DFT results

* R-3m Sb2Te3 (0001)/P63/mmc BN (0001) stack: r2SCAN+rVV10 ideal work of separation (W_sep) 0.28 J/m², shortest film–substrate distance 3.81 angstrom, interface dipole Δ 0.27 eV
* P-31m SrSb2O6 (10-12)/Fd-3m Si (100) stack: r2SCAN+rVV10 ideal work of separation (W_sep) 2.34 J/m², shortest film–substrate distance 1.64 angstrom, interface dipole Δ -0.21 eV
* Pnma Sb2Se3 (100)/Cmc21 Sr2Nb2O7 (010) stack: r2SCAN+rVV10 ideal work of separation (W_sep) 0.30 J/m², shortest film–substrate distance 2.85 angstrom, interface dipole Δ 0.07 eV
* W (110) deposited on HfSiO4 (101): r2SCAN+rVV10 (remark: this method failed a lab check: a work of adhesion's change between two substrates) separation work 1.76 J/m², adhesion energy Wad (capped at twice the metal's surface energy) 1.76 J/m², wetting angle θ 123 degrees